Simulation summary

[rev-vdW-DF2] CH2CC on the (321) surface of molybdenum (remark: this method missed its lab check): reaction energy of formation from gaseous CH4 and gaseous H2 = 2.09 eV